Computed values

Calculations on orthorhombic Ca$_{2}$GaSb (010) (Amm2) (4.6 Å film) with DFT-PBEsol yield a DOS within ~0.2 eV of E$_{F}$ of 0.963 states/eV per atom.

With WC, we obtain for orthorhombic Ti$_{2}$NbCN$_{2}$ (001) (Immm) (18.3 Å film) a DOS within ~0.2 eV of E$_{F}$ of 0.410 states/eV per atom.

Calculations on tetragonal CsPbBr$_{2}$Cl (P4/mmm) with PET-OMat-S+D3(BJ) (machine-learned potential) (remark: doubtful: the cell and its end members may not have kept one structure) yield an alloy formation enthalpy from the Pm-3m parent compounds CsPbBr$_{3}$ and CsPbCl$_{3}$ of 1.306 meV per atom.

Calculations on hexagonal Cu$_{2}$Bi$_{2}$Al$_{2}$S$_{3}$Cl$_{8}$ (P6$_{3}$/m) with PET-OMat-S+D3(BJ) (machine-learned potential) yield a mean atomic volume of 25.0 Å3/atom.

Calculations on Y2ScTl9 (P-3m1) with MACE-MPA-0 (machine-learned potential) yield a Hill shear modulus of 18.32 GPa, a VRH Young's modulus of 48.84 GPa, an elastic stiffness coefficient c$_{11}$ of 77.11 GPa, an elastic stiffness coefficient c$_{12}$ of 35.87 GPa, an elastic stiffness coefficient c$_{13}$ of 32.58 GPa and an elastic stiffness coefficient c$_{33}$ of 81.19 GPa.

Calculations on orthorhombic NbW (010) (Cmmm) (6.7 Å film) with DFT-r2SCAN (remark: doubtful: it includes the strain energy of another functional's geometry) yield a surface energy γ of 2.84 J/m2.

With PBE0@PBE, we obtain for an isolated sheet of trigonal HfSSe (P3m1) (1 layer) an electron affinity of 4.33 eV.

Calculations on the Ta_W defect in hexagonal WVS4 (P-6m2) (1/4 substitution) with PBE+D3(BJ) yield a cell parameter a of 3.171 Å, a c-axis lattice parameter of 11.81 Å, an average bond length at the dopant site (6 nearest neighbors) of 2.435 Å and a lattice volume change on a per-atom basis of 1.173 %.

Calculations on monoclinic Fe$_{4}$Ni$_{3}$ (C2/m) with EAM (force field) (remark: without LO-TO splitting) yield a maximum zone-center phonon frequency (no LO-TO splitting) of 372 cm-1.

With DFT-PBEsol, we obtain for the (11-20) surface of Co2Cu (P-3m1) (4.9 Å film) an avg. NN distance r$_{NN}$ of 2.349 Å, a slab thickness d between the centres of the outermost atoms of 3.642 Å and a shortest interatomic distance d$_{min}$ of 2.312 Å.

Calculations on C substituting for Ge (site 2 of 2) in monoclinic GeSi$_{6}$ (Cm) (1 in 6) with DFT-r2SCAN yield a cell parameter a of 6.628 Å, a unit-cell edge length b of 3.826 Å, a c-axis lattice parameter of 21.98 Å, an average bond length at the dopant site (4 nearest neighbors) of 2.002 Å and a lattice volume change on a per-atom basis of -3.124 %.

With DFT-PBEsol, we obtain for Ag (Fm-3m) (remark: doubtful) a DOS within ~0.2 eV of E$_{F}$ of 0.277 states/eV per atom.

With DFT (LDA), we obtain for the (110) surface of ScAlN2 (P4/mmm) (6.4 Å film) an avg. NN distance r$_{NN}$ of 2.047 Å, a slab thickness d between the centres of the outermost atoms of 4.350 Å and a shortest interatomic distance d$_{min}$ of 1.941 Å.

With MACE-MPA-0 (machine-learned potential), we obtain for In substituting for Si (site 2 of 4) in monoclinic Zr$_{3}$TiSi$_{4}$ (Pm) (1 in 16) a substitutional energy of 2.12 eV.

Calculations on tetragonal CoCu$_{2}$ (001) (I4/mmm) (16.5 Å film) with MEAM (force field) yield a surface energy γ of 1.39 J/m2.

With MACE-MPA-0 (machine-learned potential), we obtain for the (101) surface of RuNiSi4 (P4/mmm) (6.4 Å film) a surface energy γ of 1.12 J/m2.

With DFT-r2SCAN, we obtain for rhombohedral NiAgAl$_{2}$ (11-20) (R3m) (8.6 Å film) (remark: doubtful: it includes the strain energy of another functional's geometry) a surface energy γ of 1.21 J/m2.

With PET-OMAD-S+D3(BJ) (machine-learned potential), we obtain for monoclinic MgZn$_{5}$Al$_{4}$N$_{8}$ (C2) a Debye temperature (elastic) of 400.0 K.

Calculations on tetragonal dinickel boride (101) (I4/mcm) (8.1 Å film) with DFT-PBE yield a WF of 4.83 eV.

Calculations on Ga substituting for Li (next to 8 Li) in cubic Li$_{3}$Au (Fm-3m) (1 in 24) with PET-OMAD-S (machine-learned potential) yield a substitutional energy of -0.26 eV.

With PBEsol+D3, we obtain for a neutral In-site vacancy (site 2 of 2) in monoclinic In$_{2}$GaAl$_{2}$P$_{5}$ (Cm) (30-atom cell) (remark: doubtful) a total spin moment per cell of 0.907 μ_B.

With DFT-PBE, we obtain for the (101) surface of Ta2Co (I4/mcm) (3.9 Å film) an avg. NN distance r$_{NN}$ of 2.382 Å, a slab thickness d between the centres of the outermost atoms of 2.067 Å and a shortest interatomic distance d$_{min}$ of 2.336 Å.

With DFT-PBEsol, we obtain for the (001) surface of HfTiO4 (C2/m) (21.7 Å film) a surface energy γ of 0.95 J/m2.

Calculations on cubic RuCuAl (F-43m) with DFT-r2SCAN yield a calculated bandgap energy of 0.00 eV.

Calculations on a sheet of Li3AlGa2S6 (C2) (2 layers) with PBE+D3(BJ) yield a calculated bandgap energy of 2.31 eV.

With DFT (LDA), we obtain for a neutral O interstitial in HfTi3N4 (Pm-3m) (32-atom cell, from the pure elements) (remark: doubtful: it includes the strain energy of another functional's geometry) a formation enthalpy of 0.18 eV.

With DFT-PBE, we obtain for orthorhombic La$_{3}$Pb$_{7}$ (Cmmm) (remark: doubtful: it includes the strain energy of another functional's geometry) a formation energy from the elements of -0.48 eV per atom.

With revTPSS, we obtain for Ga substituting for Si in tetragonal NaAlSi (P4/nmm) (1 in 8) a DOS within ~0.4 eV of E$_{F}$ of 0.183 states/eV per atom.

With DFT-PBEsol, we obtain for the tetragonal ordered In0.25Ga0.25Al0.5N(100) surface (I-4, tetragonal) (film thickness 9.1 Å) a calculated E$_{g}$^dir of 0.576 eV.

With DFT-PBEsol, we obtain for orthorhombic elemental tin (001) (Cmce) (6.5 Å film) (remark: doubtful) a DOS within ~0.2 eV of E$_{F}$ of 0.563 states/eV per atom.

Calculations on trigonal CoCuSn$_{2}$ (10-10) (P-3m1) (13.8 Å film) with PET-OMat-S (machine-learned potential) yield a surface energy γ of 0.93 J/m2.

With DFT-r2SCAN, we obtain for orthorhombic VNbS$_{4}$ (Cmmm) a DOS within ~0.4 eV of E$_{F}$ of 0.634 states/eV per atom.